Q: What does HSE06 ΔSCF give for a Si atom (bonded to 3 Si at 2.35 to 2.40 Å; 2.2 Å from the defect's centre; 4.6 Å into the Si from the interface) at a Si vacancy (charge -1; spin moment 1 μB; 4.8 Å into the Si from the interface) in a stack of SiO2 on Si(110) (remark: atoms' shifts narrowly missed their lab check; one small model of the interface; the mean of any spin-split line; includes a move of the unpaired electrons, which photoemission may not show; the frozen core made Si's shifts 12% too large in test molecules)?
A: The Si 2p chemical shift relative to the same atom in the absence of the defect is -0.99 eV.